formula; space group; system; method; remark; result
monoclinic Au3Cd2AsO6; C2/m; -; PBEsol; -; density of states within about 0.4 eV of the Fermi level 0.184 states/eV per atom
trigonal Nb6C5N; P-31m; -1.5% isotropic strain within the (0001) plane; r2SCAN; -; "density of states within about 0.4 eV of the Fermi level 0.417 states/eV per atom; energy relative to the unstrained cell 10.64 meV/atom; mean in-plane stress, positive in tension -9.716 GPa"
monoclinic Co3CuSe4S4; C2/m; +3% shear deformation between [010] and [100]; LDA; -; density of states within about 0.4 eV of the Fermi level 0.650 states/eV per atom
triclinic C4N5S3; P-1; uniaxially strained by +2% along [010], zero transverse strain; HSE06+D3(BJ); -; density of states within about 0.4 eV of the Fermi level 0.153 states/eV per atom
monoclinic Ir2CoZn; C2/m; 120° spin spiral; LDA; -; "density of states within about 0.4 eV of the Fermi level 1.186 states/eV per atom; largest spin moment on one atom 0.000 μB"
orthorhombic Mg2Al; Pnma; -; LDA (VWN); -; density of states within about 0.4 eV of the Fermi level 0.395 states/eV per atom
orthorhombic IrCr2SbO8; Cmmm; -; r2SCAN; doubtful; "density of states within about 0.4 eV of the Fermi level 0.208 states/eV per atom; spin polarisation near the Fermi level 84.78 %; largest spin moment on one atom 2.648 μB"
SnIr3O8; Immm; -; r2SCAN; -; density of states within about 0.4 eV of the Fermi level 0.448 states/eV per atom
Sc3Hf2ZrRu3Ir3; Imm2; -0.75% biaxial strain in the (010) plane; HSE06; -; density of states within about 0.4 eV of the Fermi level 0.173 states/eV per atom
hexagonal Cu4AlGaO7; P6_3/mmc; -; MGGAC; -; "density of states within about 0.4 eV of the Fermi level 0.471 states/eV per atom; spin polarisation near the Fermi level -84.63 %; largest spin moment on one atom 0.667 μB"
tetragonal Ta2Ir5RuGe4; I4/mmm; in the Ta2Ir5RuSi4 lattice; r2SCAN; doubtful; density of states within about 0.4 eV of the Fermi level 0.368 states/eV per atom
orthorhombic TaCu6Al5; Cmmm; -; PBEsol; -; density of states within about 0.4 eV of the Fermi level 0.390 states/eV per atom
Ag2CuAsSe4; Aem2; -; LDA; -; density of states within about 0.4 eV of the Fermi level 0.527 states/eV per atom
monoclinic HfTiTa2Si8; P2; +4.5% shear deformation between [001] and [010]; r2SCAN; -; "density of states within about 0.4 eV of the Fermi level 0.252 states/eV per atom; energy relative to the unstrained cell 9.729 meV/atom; shear stress 4.652 GPa"
trigonal In3N2Sb; P31m; uniaxially strained by +2% along [0001], zero transverse strain; HSE06; -; density of states within about 0.4 eV of the Fermi level 0.163 states/eV per atom
trigonal Li2MgNi3H9; P-3m1; -; WC; -; density of states within about 0.4 eV of the Fermi level 0.135 states/eV per atom
A-site-ordered perovskite YV4Cu3O12; -; -; r2SCAN; -; "density of states within about 0.4 eV of the Fermi level 0.341 states/eV per atom; spin polarisation near the Fermi level 98.65 %; shear modulus (Hill average) 113.9 GPa; Young's modulus (Hill average) 295.1 GPa; elastic constant C11 414.4 GPa; elastic constant C12 152.7 GPa"
trigonal TaMo3Se7Te; P3m1; -; HSE06+D3(BJ); -; density of states within about 0.4 eV of the Fermi level 0.177 states/eV per atom
tetragonal Hf3NbO8; P-4m2; -; PBEsol; doubtful: the average over energy may be far from the value at the Fermi level itself, and can even change the other way; density of states within about 0.4 eV of the Fermi level 0.295 states/eV per atom
rhombohedral BaCa3Rh6Cu2; R3m; in the BaCa3Pt6Cu2 lattice; r2SCAN+rVV10; -; density of states within about 0.4 eV of the Fermi level 0.862 states/eV per atom
hexagonal Zr2RuSi3; P6_3/mmc; -; revTPSS; -; density of states within about 0.4 eV of the Fermi level 0.570 states/eV per atom
Ag13In3; Amm2; +2% uniaxial strain along [100], other dimensions held; PBEsol; -; "density of states within about 0.4 eV of the Fermi level 0.295 states/eV per atom; energy relative to the unstrained cell 3.229 meV/atom; uniaxial stress, positive in tension 2.454 GPa"
trigonal VWS3Se; P3m1; -; r2SCAN+D3(BJ); -; "density of states within about 0.4 eV of the Fermi level 0.188 states/eV per atom; spin polarisation near the Fermi level -43.28 %; largest spin moment on one atom 0.966 μB"
tetragonal CaTa7O9; P4/mmm; in the BaTa7O9 lattice; LDA; -; density of states within about 0.4 eV of the Fermi level 0.241 states/eV per atom